Compound & Space group & Case & Theory & Density of states within about 0.4 eV of the Fermi energy [states/eV per atom] \\
\hline
AgCu2Sn & P-6m2 & In substituting for Sn, 1 in 8 & GGA-PBEsol & 0.400 \\
Mo3Zr3Si2 & R32 & -2% biaxial strain in the (0001) plane ({111} of the parent cubic lattice) & r²SCAN & 0.924 \\